DFT results

A La dopant on a Hf site paired with a W dopant on a Hf site (La<sub>Hf</sub>–W<sub>Hf</sub>) in hafnium zirconium oxide HfZrO<sub>4</sub> in #7 (polar orthorhombic phase, Hf and Zr in alternate (001) planes, charge -1, spin 1, about C1 symmetry, nucleus: O with 1 W at 2.07 Å, 1 Hf at 2.14 Å and 1 Zr at 2.15 Å, 2.07 Å from the atom with the most spin) was studied in hybrid DFT (HSE06), where its isotropic ¹⁷O hyperfine coupling a equals 1.85 MHz, its axial ¹⁷O hyperfine coupling b (A∥ = a + 2b) equals 2.05 MHz, its net spin on the atom (in its Voronoi cell) equals 0.064 electrons, its net s spin on the atom (in its PAW sphere) equals -0.001 electrons and its net p spin on the atom (in its PAW sphere) equals 0.011 electrons.